Computed values

ScCr2B4 in Immm by r2SCAN → dNN(B–B) 1.77 Å, nearest-neighbour bond length d(Cr–B) 2.24 Å, nearest-neighbour bond length d(Sc–B) 2.43 Å
monoclinic FrAgCl4 in C2/c by r2SCAN+rVV10 → nearest-neighbour bond length d(Ag–Cl) 2.31 Å, nearest-neighbour bond length d(Fr–Cl) 3.55 Å
tetragonal ordered Ba1.5Sr0.5Mg in P4mm by r2SCAN → nearest-neighbour bond length d(Sr–Mg) 3.65 Å, nearest-neighbour bond length d(Ba–Mg) 3.75 Å
monoclinic Y2CrTcSi2C in Cm by r2SCAN → nearest-neighbour bond length d(Cr–C) 1.88 Å, nearest-neighbour bond length d(Tc–C) 1.95 Å, nearest-neighbour bond length d(Tc–Si) 2.43 Å, nearest-neighbour bond length d(Cr–Si) 2.44 Å, nearest-neighbour bond length d(Y–C) 2.59 Å
rhombohedral BaSr2(PO4)2 in R-3m by r2SCAN → nearest-neighbour bond length d(P–O) 1.54 Å, nearest-neighbour bond length d(Sr–O) 2.55 Å, nearest-neighbour bond length d(Ba–O) 2.69 Å
orthorhombic SrAgSi2 in Cmcm by r2SCAN → dNN(Si–Si) 2.35 Å, nearest-neighbour bond length d(Ag–Si) 2.59 Å, nearest-neighbour bond length d(Sr–Si) 3.26 Å
Pt3Sn2Bi in Cmcm by r2SCAN → nearest-neighbour bond length d(Pt–Sn) 2.72 Å, dNN(Pt–Pt) 2.76 Å, nearest-neighbour bond length d(Pt–Bi) 2.81 Å
tetragonal ScAu2Al2 in I4/mmm by r2SCAN → nearest-neighbour bond length d(Au–Al) 2.57 Å, nearest-neighbour bond length d(Sc–Au) 3.08 Å